m-HfO2, Au replacing Hf, net magnetization 0 μB (q = +1), 1 μB (q = 0), metastable geometry for q = 0 | DD-r²SCAN (remark: one charge is never the lowest (negative U); such values missed their lab check) | photoluminescence linewidth at 0 K for recombination of a conduction-band electron with the defect in charge state +1: 0.63 eV
zincblende Si0.5Ge0.5, Fe at an interstitial site, atomically ordered alloy, net magnetization 3 μB/cell (q = +1), 2 μB/cell (q = 0) | HISS (remark: such values missed their lab check) | emission bandwidth at 0 K for hole capture by a center of charge 0: 0.14 eV
beta-Si3N4 [P63/m], Ge on N's site, on the N site with 3 Si neighbours at a mean 1.73 Å, net spin 0 μB at charge +1 and 1 μB at charge 0 | HISS (remark: one charge is never the lowest (negative U); such values missed their lab check) | photoluminescence linewidth at 0 K for recombination of a conduction-band electron with the defect in charge state +1: 0.59 eV | emission bandwidth at 0 K for hole capture by a center of charge 0: 0.45 eV
Si, Zr at an interstitial site, spin magnetic moments of 2 and 3 μB in charge states +2 and +1, respectively | HISS (remark: the spin is unsure; such values missed their lab check) | photoluminescence linewidth at 0 K for recombination of a conduction-band electron with the defect in charge state +2: 0.11 eV | emission bandwidth at 0 K for hole capture by a center of charge +1: 0.12 eV
GaN, Tc replacing Ga, spin magnetic moments of 1 and 0 μB in charge states +1 and 0, respectively | HISS (remark: such values missed their lab check) | photoluminescence linewidth at 0 K for recombination of a conduction-band electron with the defect in charge state +1: 0.45 eV | emission bandwidth at 0 K for hole capture by a center of charge 0: 0.45 eV
4H-SiC [P63mc], Rh on Si's site, on the hexagonal site of Si, net spin 0 μB at charge +1 and 1 μB at charge 0 | HISS (remark: such values missed their lab check) | photoluminescence linewidth at 0 K for recombination of a conduction-band electron with the defect in charge state +1: 0.40 eV | emission bandwidth at 0 K for hole capture by a center of charge 0: 0.39 eV
corundum (Al2O3), Co at an interstitial site, spin magnetic moments of 3 and 2 μB in charge states +2 and +1, respectively | DFT (r2SCAN) (remark: such values missed their lab check) | photoluminescence linewidth at 0 K for recombination of a conduction-band electron with the defect in charge state +2: 0.76 eV | emission bandwidth at 0 K for hole capture by a center of charge +1: 0.76 eV
β-Ga2O3 [No. 12], As replacing O, 3-fold Ga-coordinated O site, mean distance 1.91 Å, total magnetic moment 1 μB for q = +2 and 0 μB for q = +1, metastable configuration for q = +1 | hybrid DFT (HSE06) (remark: one charge is never the lowest (negative U); the host also self-traps holes; such values missed their lab check) | emission bandwidth at 0 K for hole capture by a center of charge +1: 0.49 eV
monoclinic ZrO2, Ru replacing Zr, spin magnetic moments of 2 and 1 μB in charge states 0 and -1, respectively | HISS (remark: such values missed their lab check) | photoluminescence linewidth at 0 K for recombination of a conduction-band electron with the defect in charge state 0: 0.58 eV
low quartz (SiO2), Ir replacing Si, spin magnetic moments of 2 and 1 μB in charge states -1 and -2, respectively | hybrid DFT (HSE06) (remark: such values missed their lab check) | emission bandwidth at 0 K for hole capture by a center of charge -2: 0.55 eV